Calculated properties

DFT-HSE06 gives a two-dimensional crystal of Ge2Sb4STe7 [Pm, #6] (1 monolayer) a calculated bandgap energy of 0.8 eV.

DFT-HSE06 gives a (100) slab of Cd2Zn3S4Se [Imm2, #44] (film 5.9 angstroms in thickness) a calculated bandgap energy of 2.8 eV.

HSE12 predicts that a (100) slab of RbCaCl3 [P4/mbm, #127] (film 3.7 angstroms in thickness) has a calculated bandgap energy of 5.9 eV.

HSE12+SOC gives a (010) slab of CaWO4 [P2/c, #13] (film 5.8 angstroms in thickness) a calculated bandgap energy of 6.5 eV.